BaSrNi4 intermetallic (space group Immm) by PET-OMat-S (machine-learned potential) → formation energy 0.07 eV per atom
Ba3S2Te (space group P-3m1) by PBEsol+D3(BJ) → CBM effective mass 0.37 m_e
Sc2NbZn intermetallic (space group P4/mmm), -1.2% biaxial strain in the (100) plane by r2SCAN → density of states within about 0.2 eV of the Fermi energy 0.779 states/eV per atom, mean carrier speed at the Fermi energy 3.343 10⁵ m/s, strain energy 3.159 meV per atom, average in-plane stress (tensile positive) -2.203 GPa
Ni6Ga4MgAl intermetallic (space group I4/mmm) by r2SCAN → lowest Γ-point phonon frequency excluding acoustic modes (imaginary reported as negative) 79.89 cm^-1
Zn2Hg4Se5Te (space group P3m1), +3% biaxial strain in the (10-10) plane by r2SCAN → c-axis length 21.99 Å, theoretical density 6.961 g/cc, ⟨dNN⟩ 2.609 Å, shortest Te nearest-neighbour distance 2.701 Å, distance from tellurium to the furthest atom in its first coordination sphere 2.817 Å, out-of-plane strain ε⊥ for the (10-10) orientation -3.158 %
indium lanthanum telluride InLaTe2 (space group R3m) by WC → computed Eg (direct) 1.463 eV
TaRuNiAl intermetallic (space group F-43m) by PBEsol → lowest Γ-point phonon frequency excluding acoustic modes (imaginary reported as negative) 147.8 cm^-1
Zr2TiS3H3I3 (space group Cm), on the lattice of Zr2TiS3H3Br3 by HSE06+D3(BJ) → computed Eg (direct) 2.349 eV
HfSiC2 (space group Cm), on the lattice of TiSiC2 by CAM-B3LYP (remark: doubtful: a control may not isolate what it is meant to, or may not be quite as described) → computed band gap 4.33 eV
strontium magnesium silicide SrMgSi3 (space group I-4m2) by rSCAN → density of states within about 0.2 eV of the Fermi energy 0.285 states/eV per atom
W2CrFe intermetallic (space group Fm-3m) by r2SCAN (remark: doubtful) → mean carrier speed at the Fermi energy 2.993 10⁵ m/s
iron boride FeB2 (space group Pmmn) by r2SCAN → formation energy -0.11 eV per atom
barium arsenide BaAs3 (space group C2/m) by PET-OMAD-S (machine-learned potential) → cell volume per atom 26.8 Å³/atom
CaSiTeO6 (space group P312) by PET-MAD-S 1.6 (machine-learned potential) → cell volume per atom 11.9 Å³/atom
Ba3Zn3SbAs2H3 (space group R3) by HSE06 → computed band gap 1.77 eV
AsTe2 (space group C2/m) by HSE06+D3(BJ) → computed band gap 0.00 eV